First-principles data

[r²SCAN+rVV10] Rb4Mg3SnCl12 (Im-3m, cubic): ΔH_f = -2.1 eV atom⁻¹
[r²SCAN+U] Cu2ScCrO4 (P-3m1, trigonal): ΔH_f = -2.2 eV atom⁻¹
[DFT (r2SCAN)] BaRhSbF (P4/nmm, tetragonal): ΔH_f = -2.1 eV atom⁻¹
[r²SCAN+U] NaCuRhF6 (P42nm, tetragonal): ΔH_f = -2.1 eV atom⁻¹
[r²SCAN+rVV10] Cs5PdAuO2 (P4/mmm, tetragonal): ΔH_f = -0.8 eV atom⁻¹
[DFT (r2SCAN)] LaTi2Zn9 (R-3m, rhombohedral): ΔH_f = -0.3 eV atom⁻¹
[DFT (r2SCAN)] CsAlF4·2H2O (C2/c, monoclinic): ΔH_f = -2.4 eV atom⁻¹
[DFT (r2SCAN)] La2IrZn3Ga4 (P-4m2): ΔH_f = -0.6 eV atom⁻¹
[DFT (r2SCAN)] DyRh2Si2 (I4/mmm, tetragonal): ΔH_f = -1.2 eV atom⁻¹
[DFT (r2SCAN)] Sr2MgNi16 (R3m, rhombohedral): ΔH_f = 0.0 eV atom⁻¹
[DFT (r2SCAN)] ZrVCo2 (Pnma, orthorhombic): ΔH_f = -0.1 eV atom⁻¹
[DFT (r2SCAN)] Y2Ni2Si3 (Cmcm, orthorhombic): ΔH_f = -0.8 eV atom⁻¹
[r²SCAN+rVV10] C11H10N2O3 (P21/m): ΔH_f = -0.2 eV atom⁻¹
[DFT (r2SCAN)] EuMoO4F (P21/c, monoclinic): ΔH_f = -2.8 eV atom⁻¹
[DFT (r2SCAN)] SrRu2Al9 (P6/mmm): ΔH_f = -0.5 eV atom⁻¹
[DFT (r2SCAN)] Sc5PdAu4 (P4/mmm, tetragonal): ΔH_f = -0.9 eV atom⁻¹
[r²SCAN+rVV10] RaBrCl (Pnma, orthorhombic): ΔH_f = -2.8 eV atom⁻¹
[r²SCAN+rVV10] K2GeSe4 (P21/c, monoclinic): ΔH_f = -0.9 eV atom⁻¹
[r²SCAN+rVV10] Cs5H2F3 (C2/m, monoclinic): ΔH_f = -1.8 eV atom⁻¹
[DFT (r2SCAN)] RbPdNp2S4 (Cmcm, orthorhombic): ΔH_f = -1.7 eV atom⁻¹
[DFT (r2SCAN)] La2CuGa7 (P-4m2, tetragonal): ΔH_f = -0.6 eV atom⁻¹
[DFT (r2SCAN)] ZrCu3Zn2 (P63/mmc, hexagonal): ΔH_f = -0.2 eV atom⁻¹
[DFT (r2SCAN)] K4OsO5 (C2, monoclinic): ΔH_f = -1.5 eV atom⁻¹
[DFT (r2SCAN)] HfCu2Ag (Fm-3m): ΔH_f = 0.0 eV atom⁻¹
[r²SCAN+rVV10] BaHgPuTe3 (P21/m, monoclinic): ΔH_f = -1.3 eV atom⁻¹
[DFT (r2SCAN)] Ag3SeF (P21/c, monoclinic): ΔH_f = -0.6 eV atom⁻¹
[DFT (r2SCAN)] ScTaFe2 (P4/mmm, tetragonal): ΔH_f = 0.0 eV atom⁻¹
[DFT (r2SCAN)] MnNi14Cu (P4/mmm, tetragonal): ΔH_f = 0.0 eV atom⁻¹
[DFT (r2SCAN)] V2MnIr2CuGa2 (P-4m2): ΔH_f = -0.4 eV atom⁻¹
[r²SCAN+U+rVV10] Rb2NiI5 (I4mm): ΔH_f = -0.9 eV atom⁻¹
[DFT (r2SCAN)] SrCa2Zn9 (R-3m, rhombohedral): ΔH_f = -0.3 eV atom⁻¹
[DFT (r2SCAN)] Zn2As2O7 (C2/m, monoclinic): ΔH_f = -1.5 eV atom⁻¹